compound; system; method; result
4H-silicon carbide; arsenic replacing carbon, 4H, hexagonal C site, charge state +1; PBEsol; "shortest As–Si distance around As (×3) 2.19 Å; As–Si bond-stretching force constant (3 nearest Si neighbours) 15.7 eV/Å²; d(As–Si) for the 4th nearest Si atom 2.21 Å; bond-stretching force constant k between As and its 4th closest Si atom 14.3 eV/Å²"
beta-silicon nitride; arsenic replacing nitrogen, neutral defect, As relaxed away from the ideal 6h N position; r2SCAN; "d(As–Si) for the nearest Si atom among the neighbours of As and of its original site 2.16 Å; As–Si stretching force constant for the nearest Si among the neighbors of As and of its initial site 17.1 eV/Å²; distance r(As–Si) for the 2nd to 3rd nearest of the Si atoms adjacent to As or to its site before relaxation 2.19 Å; longitudinal force constant between As and each of the 2nd to 3rd nearest Si atoms neighboring it or its starting site 15.8 eV/Å²"